Computed values

a-In–Ga–Zn–O with cation ratio In:Ga:Zn = 5:1:6, Zn atom (bonded to 4 O; 3.08 Å from the defect) at an O vacancy holding two H (charge +2; as one H on metal and a hydroxyl; the missing O was bonded to 1 In and 2 Zn; nearest metals Zn at 1.9 Å, Zn at 2.0 Å, In at 2.2 Å, Zn at 2.7 Å and Zn at 3.1 Å) by DFT (r2SCAN) (remark: not checked against measurements; a learned potential made the glass; without the cell's charged background, about 0.2 eV higher per unit of positive charge; with the core hole its sign may differ) => initial-state Zn 1s core-level binding energy shift relative to the Zn average in the defect-free film 0.10 eV, Zn 1s binding energy shift without final-state effects, relative to the same atom in the absence of the defect -0.17 eV
amorphous indium-zinc oxide (1:3 In:Zn), Zn atom (bonded to 4 O; 3.93 Å from the defect) at an O vacancy with one H 4.1 Å away (charge -1; as H on metal; the missing O was bonded to 1 In and 3 Zn; the metals nearest to the vacant site are In at 1.4 Å, Zn at 1.8 Å, Zn at 2.1 Å, Zn at 2.7 Å and Zn at 3.3 Å) by DFT (r2SCAN) (remark: not checked against measurements; a learned potential made the glass; it may ionize in a larger cell; metals trap two of the electrons, and in HSE06 such forms are almost never as stable as charge +1; without the cell's charged background, about 0.2 eV higher per unit of positive charge; with the core hole its sign may differ) => initial-state Zn 1s core-level binding energy shift relative to the Zn average in the defect-free film 0.06 eV, Zn 1s binding energy shift without final-state effects, relative to the same atom in the absence of the defect -0.11 eV
amorphous indium-zinc oxide (1:2 In:Zn), Zn atom (bonded to 4 O; 2.29 Å from the defect) at an O vacancy with two H 4.1 and 4.2 Å away (charge 0; as two H on metals; the missing O was bonded to 4 In; the metals nearest to the vacant site are In at 2.3 Å, In at 2.6 Å, In at 2.6 Å, In at 2.8 Å and Zn at 3.0 Å) by DFT (r2SCAN) (remark: not checked against measurements; a learned potential made the glass; with the core hole its sign may differ) => initial-state Zn 1s core-level binding energy shift relative to the Zn average in the defect-free film 0.52 eV, Zn 1s binding energy shift without final-state effects, relative to the same atom in the absence of the defect 0.04 eV
a-In–Ga–Zn–O with cation ratio In:Ga:Zn = 1:3:6, Zn atom (bonded to 4 O; 3.38 Å from the defect) at interstitial H (charge -1; as a hydroxyl; nearest metals Zn at 2.4 Å, Ga at 2.4 Å, Ga at 2.6 Å, Ga at 2.8 Å and Zn at 3.1 Å) by DFT (r2SCAN) (remark: not checked against measurements; a learned potential made the glass; metals trap two of the electrons, and in HSE06 such forms are almost never as stable as charge +1; without the cell's charged background, about 0.2 eV higher per unit of positive charge; with the core hole its sign may differ) => initial-state Zn 1s core-level binding energy shift relative to the Zn average in the defect-free film 0.31 eV, Zn 1s binding energy shift without final-state effects, relative to the same atom in the absence of the defect 0.08 eV